{"formula": "Cs5AlO4 (cesium aluminum oxide)", "sg": "C2/c", "xc": "r2SCAN", "formation energy [eV/atom]": -1.75}
{"formula": "InSn5Te4 (indium tin telluride)", "sg": "I4/mmm", "xc": "r2SCAN", "net magnetic moment [μB/atom]": 0.00}
{"formula": "Sc4InGe3O4", "sg": "P-4m2", "xc": "r2SCAN", "volume [Å³/atom]": 16.3}
{"formula": "Ag2InAlTe4 (silver indium aluminum telluride)", "sg": "I-4", "xc": "revTPSS", "formation energy [eV/atom]": -0.22}